[r2SCAN] monoclinic Zn2GeF8 (C2/m): formation energy relative to the convex hull = 64 meV per atom, cohesive energy = 3.83 eV per atom, mass density = 4.72 g/cc
[r2SCAN] La4Cu3In (Pmm2): ε″ (interband, 0.5 eV) = 69, ε″ (interband, 0.75 eV) = 51, ε″ (interband, 1 eV) = 36, ε″ (interband, 1.25 eV) = 30, ε″ (interband, 1.5 eV) = 28, ε″ (interband, 2 eV) = 19